Simulation summary

H at an interstitial site in amorphous In-Zn oxide (In:Zn = 2:1 at. ratio) (sample #3 (168 atoms), Fermi level at the CBM, relative to ½H2) was studied in r2SCAN meta-GGA (remark: a learned potential made the glass; the activation energy is too high, to judge by measurements), where its E_f + Em (lowest formation energy, long-range migration barrier), q = +1 equals -0.35 eV.
Within HSE06 on r2SCAN geometries, an O atom (bonded to 3 In and 1 Zn; 2.37 Å from the defect) at interstitial H (charge +1; as a hydroxyl; nearest metals In at 2.4 Å, In at 2.5 Å, In at 2.6 Å, In at 2.8 Å and In at 3.3 Å) in amorphous In-Zn-O with In:Zn = 5:1 (remark: such values missed their lab check; a learned potential made the glass) is found to have a ¹⁷O quadrupolar coupling constant C_Q of -2.98 MHz.
Within r2SCAN+rVV10, one He atom in bond-switching model of amorphous SiO2 at normal density (transition-state structure in the ring of 9 Si and 9 O forming one cell's limiting constriction, whose centre lies 2.1 Å from the nearest atom of the undistorted network, shortest contact 2.32 Å from guest He to host O) (remark: the glass is a bond-switching model) is found to have a Bader charge on He of -0.02 e, a max. glass-atom displacement of 0.22 Å and a ΔE_strain of the amorphous host of 0.07 eV.
Within ωB97X-D3(BJ), gaseous InCl2(SMe)⁻ (doublet, anion of: dichloro(methanethiolato)indium) is found to have a Hirshfeld partial charge on indium of 0.22 e, a Hirshfeld charge on each Cl atom of -0.42 e, a Hirshfeld charge on the methanethiolato ligand of -0.37 e, an unpaired spin population on indium from Hirshfeld analysis of 0.69, a Hirshfeld spin population on each Cl atom of 0.08 and a Hirshfeld spin population on the methanethiolato ligand of 0.15.
Within B2GP-PLYP-D3(BJ)//ωB97X-D3(BJ), the gas-phase dissociative electron attachment e⁻ + InCl2(OPh) → InCl2 + OPh⁻ (remark: not checked against measurements) is found to have a minimum energy thermochemically required for the reaction at 0 K of 0.02 eV.
Within B3LYP-D4/C-PCM, the cleavage of the Ta–O bond by aqueous OH⁻ in the TaO(OH)2-OTaO(OH)2 cluster model of Ta2O5 (with 3 extra water molecules treated explicitly, 1 mol L⁻¹ etchant, via hydrolysis) (remark: this method missed its lab check; the metal has fewer neighbors than in many solids, so may react far more easily than its film; the metal may hold too few waters; ωB97M-V's barriers on metals are below measured ones; forms with a further bridge, which can be much lower, were left out) is found to have a rise in G at 25 °C evaluated between the same two points as the ωB97M-V barrier of 56.6 kJ/mol.
Within r2SCAN molecular dynamics, one impact of a neutral 15 eV Ar atom on rearranged form of amorphous Si3N4 with NH2 and NH (incident along the normal, on a line that passes 1.12 Å from N 4.2 Å below the top and 0.41 Å from Si 5.2 Å below the top, slab at 0 K, depths below the host's highest atom, negative above it) (remark: one trajectory, not a mean; a learned potential made the glass) is found to have a nearest-neighbor distance dNN of the projectile at 47.8 fs of 2.01 Å, a nearest-neighbor distance dNN of the projectile at 50.8 fs of 1.99 Å, a nearest-neighbor distance dNN of the projectile at 95.8 fs of 2.32 Å, a nearest-neighbor distance dNN of the projectile at 157.3 fs of 2.11 Å, a nearest-neighbor distance dNN of the projectile at 194.8 fs of 2.33 Å and a nearest-neighbor distance dNN of the projectile at 245.8 fs of 3.03 Å.
Within HSE06 on r2SCAN geometries, slip by 1/2[1-10] on (111) in CdTe (F-43m) (in the shuffle set, under 2% compressive biaxial strain in the plane) (remark: not checked against measurements) is found to have an unstable stacking fault energy γ_usf with in-plane relaxation also allowed of 415 mJ/m².